Computed values

| Formula | Space group | Functional | Remark | Total magnetic moment per atom [Bohr magnetons per atom] |
|---|---|---|---|---|
| Be5Fe | No. 164 | r²SCAN | - | 0.36 |
| FePO4 | Pbca | r²SCAN+U | - | 0.00 |
| CoAsTe | No. 19 | r²SCAN | - | 0.00 |
| Ir2Co3Mn3Zr2 | No. 166 | r²SCAN | - | 1.48 |
| GaScCs2F6 | No. 6 | r²SCAN | - | 0.00 |
| MnNaF3 | No. 1 | HSE06 | - | 0.67 |
| FeNaSe2 | No. 33 | r²SCAN+rVV10 | - | 0.00 |
| NbIrBa2O6 | No. 225 | r²SCAN | - | 0.00 |
| TiCrTe2 | No. 164 | r²SCAN | - | 0.00 |
| Cr4GaSe8 | No. 216 | PBE | - | 0.84 |
| Cs2FeO5P | No. 20 | r²SCAN+U | - | 0.00 |
| Ni3LiNa2O8 | No. 166 | r²SCAN+U | the magnetic order is undecided | 0.07 |
| MnAsF8 | No. 5 | r²SCAN+U | - | 0.00 |
| Ra | No. 229 | r²SCAN | - | 0.00 |
| inverse spinel Mg2TiO4 | Imma | r²SCAN | - | 0.00 |
| Bi2Cu4S5 | R-3m | r²SCAN | - | 0.00 |